| Formula | Space group | Case | Theory | Result |
|---|---|---|---|---|
| NbIBr3 | Immm | (011) surface | the study of adsorption in HSE06+D4 (starting from r2SCAN+rVV10's structures) | energy of adsorption of hydrogen from D4-corrected HSE06 0.44 eV |
| Tb4Ru3Cu | No. 123 | (112) surface | the study of adsorption in HSE06+D4 (starting from r2SCAN's structures) | energy of adsorption of hydrogen from D4-corrected HSE06 -1.25 eV; HSE06-D4 adsorption energy of CH3 -0.50 eV; HSE06-D4 adsorption energy of H relative to that of CH3 -0.75 eV |